Computed values

compound  symmetry  system  functional  remark  result
Ni6In2SnSb  P-6m2  (11-20) surface, 8.3 Å film  HSE06 hybrid DFT  -  calculated E_gap 0.00 eV
ordered Hf2.5Ti0.5Co2Li3  Amm2  -  MACE-MPA-0 (machine-learned potential)  -  S-wave velocity of the polycrystalline material 1.941 km/s; Debye temperature (elastic) 254.0 K
MnPtSe4  C2/m  sheet, 2 layers  r2SCAN meta-GGA  not the ground state  E_vac − EF 5.36 eV
Cu6AuSn  P-6m2  -  HSE06 hybrid DFT  -  calculated E_gap 0.00 eV
rocksalt ZnO  -  Ag atom occupying a Zn lattice site (Ag_Zn), site fraction 1/16  GGA-PBEsol  doubtful  total magnetization of the cell 0.312 μ_B; largest atomic spin magnetic moment 0.099 μ_B
Co2P2O7  P21/c  neutral O vacancy defect (Vac_O) (site 3 of 4), calculated in a cell of 44 atoms  r2SCAN+rVV10  not the ground state  total magnetization of the cell 24 μ_B; largest atomic spin magnetic moment 2.676 μ_B
CsRbOsO4  I-4  -  HSEsol+SOC  -  CBM effective mass 3.10 mₑ
Rb2ReBr6  Fm-3m  -  r2SCAN+SOC  not the ground state  net spin moment 0.33 μB/atom
Ti2IrSi2  P4/mbm  (100) surface, 9.1 Å film  N12  -  density of states within about 0.2 eV of the Fermi energy 0.571 states/eV per atom
Ta8NbV5  Pm  -  r2SCAN meta-GGA  doubtful: it includes the strain energy of another functional's geometry  ΔH_mix relative to Ta4Nb3 (R-3m) and Ta4V3 (R-3m) 5.517 meV atom⁻¹
Y3Pd2Cu  P-3m1  -  HSE06 hybrid DFT  -  density of states within about 0.4 eV of the Fermi energy 0.551 states/eV per atom
MgPbSe2  C2/m  (100) slab, film thickness 4.0 Å  r2SCAN meta-GGA  -  CBM depth below vacuum 2.47 eV